First-principles data

HSE06 predicts that La3Tl3S3TeSe2 [No. 8] has a computed smallest direct gap of 2.523 eV.
r2SCAN gives magnesium titanate [No. 63] (on the lattice of MgGeO3) a computed smallest direct gap of 2.465 eV. Experimentally, unstrained MgTiO3 (geikielite, R-3) has a band gap of 3.7 eV.
GW (G₀W₀@r²SCAN) predicts that Sn3GeO8 [No. 115] (-1% biaxial strain in the (110) plane) has a computed smallest direct gap of 3.847 eV.
HSE06 predicts that KB3S5 [P1] (+2.4% uniaxial strain along [010], other dimensions held) has a computed smallest direct gap of 3.655 eV, an energy relative to the unstrained cell of 5.028 meV/atom and a uniaxial stress, positive in tension of 3.065 GPa.
evGW0@r²SCAN predicts that Cd8S6TeSe [No. 6] has a computed smallest direct gap of 1.964 eV.
DD-PBE0 gives MgCdS2 [R3m] (+1.5% biaxial strain in the (0001) plane, other dimensions held) a computed smallest direct gap of 3.177 eV.
HSE06 predicts that In2Al2AsSb3 [No. 115] has a computed smallest direct gap of 0.970 eV.
DD-r²SCANH gives Ga2Al3P3As2 [Imm2] (on the lattice of Ga2Al3P3Sb2) a computed smallest direct gap of 2.261 eV.
revPBE0 gives PtS [P42/mmc] (+0.75% shear strain between [110] and [001]) a computed smallest direct gap of 2.524 eV. Experimentally, unstrained PtS (P42/mmc) has a band gap of 0.64 eV (thermal gap).
TASK predicts that InGaP2 [No. 160] (on the lattice of InGaAs2) has a computed smallest direct gap of 1.221 eV. In experiments on unstrained Ga0.5In0.5P (alloy, F-43m), the band gap is 1.98 eV.
HSE06 predicts that B6NP5 [No. 156] has a computed smallest direct gap of 1.863 eV and a hole mass (harmonic mean over directions) of 0.346 m_e.
DD-RSH-CAM predicts that Mg5SSe4 [No. 71] has a computed smallest direct gap of 3.066 eV.
DSH gives BaHfV2O8 [No. 164] a computed smallest direct gap of 6.376 eV.
rev-vdW-DF2 predicts that ScBiSe3 [P21/m] has a computed smallest direct gap of 1.046 eV.
HSE06 predicts that Na2MgHgF6 [No. 146] (+1% uniaxial strain along [1-100], other dimensions held) has a computed smallest direct gap of 5.060 eV.
GW (G₀W₀@HSE06) gives Zn2SSe [P63mc] a computed smallest direct gap of 3.155 eV.